| Crystal | Space group | System | Functional | Remark | E_surf [J m-2] |
|---|---|---|---|---|---|
| La3Ta3N8 | Pc | (11-1) surface | r²SCAN | - | 1.4 |
| Zn12Sn5Si7N24 | P1 | (-111) surface plane | r²SCAN+rVV10 | may be polar | 2.1 |
| Ba2HfTaO6 | Fm-3m | (210) surface plane | r²SCAN | - | 1.3 |
| AcAl2 | P6/mmm | (0001) surface | r²SCAN | - | 1.2 |
| ZnRe3N6 | P63/mcm | (10-13) surface | GGA-PBEsol | - | 1.4 |
| Ra2N | P-3m1 | (01-13) surface plane | r²SCAN+D4 | - | 0.3 |
| Ce2ZrO6 | Ccce | (111) surface | r²SCAN | - | 1.1 |
| inverse spinel copper(II) gallate | Imma | (001) surface plane | r²SCAN+U+rVV10 | - | 1.4 |
| GaAlN2 | Pna21 | (320) surface plane | r²SCAN | - | 2.2 |
| BaTi6Tc4Bi2 | P4/mmm | (001) surface plane | r²SCAN | - | 0.6 |
| ScPt2Zn | Fm-3m | (331) surface plane | r²SCAN | - | 1.4 |
| Zr3Sb | P42/n | (110) surface | GGA-PBEsol | - | 1.4 |
| Sr3AsI3 | I4132 | (210) surface | r²SCAN | - | 0.3 |
| LiCu2PSe4 | I-4 | (101) surface | r²SCAN+rVV10 | - | 0.5 |
| Rb2Cd2BrCl5 | Pmc21 | (110) surface plane | r²SCAN+rVV10 | - | 0.4 |
| CsCdP | Cmcm | (010) surface | r²SCAN | - | 0.2 |